Computed values

With HSE06 + spin-orbit coupling, we obtain for holes in Ba2SrSnO (Imma) a Seebeck coefficient at 300 K (doping 1e+18 per cm³) of 17 μV/K, a Seebeck coefficient at 300 K (doping 1e+19 per cm³) of 130 μV/K and a Seebeck coefficient at 300 K (doping 1e+20 per cm³) of 39 μV/K.
With r2SCAN + spin-orbit coupling, we obtain for holes in ZrO2 (P42/nmc) a Seebeck coefficient at 300 K (doping 1e+18 per cm³) of 765 μV/K, a Seebeck coefficient at 300 K (doping 1e+19 per cm³) of 567 μV/K, a Seebeck coefficient at 300 K (doping 1e+20 per cm³) of 370 μV/K and a Seebeck coefficient at 300 K (doping 1e+21 per cm³) of 184 μV/K.
With r2SCAN + spin-orbit coupling, we obtain for n-type carriers in trigonal MgZn2O3 (P-3m1) a Seebeck coefficient at 300 K (doping 1e+18 per cm³) of -327 μV/K, a Seebeck coefficient at 300 K (doping 1e+19 per cm³) of -147 μV/K and a Seebeck coefficient at 300 K (doping 1e+20 per cm³) of -39 μV/K.
With r2SCAN + spin-orbit coupling, we obtain for holes in In6MoO12 (R-3) (remark: The holes are so heavy that they may hop rather than move in bands, which the calculation assumes) a Seebeck coefficient at 300 K (doping 1e+18 per cm³) of 760 μV/K, a Seebeck coefficient at 300 K (doping 1e+19 per cm³) of 561 μV/K, a Seebeck coefficient at 300 K (doping 1e+20 per cm³) of 363 μV/K and a Seebeck coefficient at 300 K (doping 1e+21 per cm³) of 170 μV/K.
Calculations on n-type carriers in triclinic CsCa(N3)3·H2O (P-1) with HSE06 + spin-orbit coupling yield a Seebeck coefficient at 300 K (doping 1e+18 per cm³) of -643 μV/K, a Seebeck coefficient at 300 K (doping 1e+19 per cm³) of -444 μV/K, a Seebeck coefficient at 300 K (doping 1e+20 per cm³) of -246 μV/K and a Seebeck coefficient at 300 K (doping 1e+21 per cm³) of -56 μV/K.
With HSE06 + spin-orbit coupling, we obtain for electrons in half-Heusler TiPdSn (F-43m) a Seebeck coefficient at 300 K (doping 1e+18 per cm³) of -571 μV/K, a Seebeck coefficient at 300 K (doping 1e+19 per cm³) of -373 μV/K, a Seebeck coefficient at 300 K (doping 1e+20 per cm³) of -185 μV/K and a Seebeck coefficient at 300 K (doping 1e+21 per cm³) of -55 μV/K.
Calculations on p-type transport in wurtzite-stannite Ag2HgSnS4 with r2SCAN + spin-orbit coupling (remark: The undoped crystal's own electrons and holes change the coefficient by 10 μV/K or more up to 10¹⁹ per cm³ at 600 K and up to 10¹⁹ at 900 K, and the second set's often at heavier doping and lower temperature too. Those values, of which some even have their sign reversed, hang on the gap, and on giving electrons and holes the same relaxation time. r2SCAN usually makes a gap too narrow. HSE06 gives these bands a gap of 1.04 eV) yield a Seebeck coefficient at 300 K (doping 1e+18 per cm³) of 480 μV/K, a Seebeck coefficient at 300 K (doping 1e+19 per cm³) of 287 μV/K, a Seebeck coefficient at 300 K (doping 1e+20 per cm³) of 127 μV/K and a Seebeck coefficient at 300 K (doping 1e+21 per cm³) of 66 μV/K.
Calculations on holes in SrInAlTe4 (P4/nbm) with HSE06 + spin-orbit coupling yield a Seebeck coefficient at 300 K (doping 1e+18 per cm³) of 544 μV/K, a Seebeck coefficient at 300 K (doping 1e+19 per cm³) of 347 μV/K, a Seebeck coefficient at 300 K (doping 1e+20 per cm³) of 161 μV/K and a Seebeck coefficient at 300 K (doping 1e+21 per cm³) of 43 μV/K.
Calculations on electrons in NaBaBi (P-62m) with r2SCAN + spin-orbit coupling (remark: The undoped crystal's own electrons and holes change the coefficient by 10 μV/K or more up to 10¹⁸ per cm³ at 900 K, and the second set's often at heavier doping and lower temperature too. Those values hang on the gap, and on giving electrons and holes the same relaxation time. r2SCAN usually makes a gap too narrow. HSE06 gives these bands a gap of 0.47 eV) yield a Seebeck coefficient at 300 K (doping 1e+18 per cm³) of -216 μV/K, a Seebeck coefficient at 300 K (doping 1e+19 per cm³) of -88 μV/K and a Seebeck coefficient at 300 K (doping 1e+20 per cm³) of -71 μV/K.
With HSE06 + spin-orbit coupling, we obtain for p-type transport in rhombohedral GaNbF6 (R-3) a Seebeck coefficient at 300 K (doping 1e+18 per cm³) of 661 μV/K, a Seebeck coefficient at 300 K (doping 1e+19 per cm³) of 464 μV/K, a Seebeck coefficient at 300 K (doping 1e+20 per cm³) of 271 μV/K and a Seebeck coefficient at 300 K (doping 1e+21 per cm³) of 112 μV/K.
Calculations on p-type transport in orthorhombic Ag2GeS3 (Imm2) with r2SCAN + spin-orbit coupling (remark: The undoped crystal's own electrons and holes change the coefficient by 10 μV/K or more up to 10¹⁹ per cm³ at 300 K, up to 10²⁰ at 600 K and up to 10²⁰ at 900 K, and the second set's often at heavier doping and lower temperature too. Those values, of which some even have their sign reversed, hang on the gap, and on giving electrons and holes the same relaxation time. r2SCAN usually makes a gap too narrow. HSE06 gives these bands a gap of 0.80 eV) yield a Seebeck coefficient at 300 K (doping 1e+18 per cm³) of 71 μV/K, a Seebeck coefficient at 300 K (doping 1e+19 per cm³) of 348 μV/K, a Seebeck coefficient at 300 K (doping 1e+20 per cm³) of 175 μV/K and a Seebeck coefficient at 300 K (doping 1e+21 per cm³) of 33 μV/K.
With r2SCAN + spin-orbit coupling, we obtain for n-type carriers in rhombohedral YSc(BO3)2 (R-3) a Seebeck coefficient at 300 K (doping 1e+18 per cm³) of -664 μV/K, a Seebeck coefficient at 300 K (doping 1e+19 per cm³) of -466 μV/K, a Seebeck coefficient at 300 K (doping 1e+20 per cm³) of -272 μV/K and a Seebeck coefficient at 300 K (doping 1e+21 per cm³) of -106 μV/K.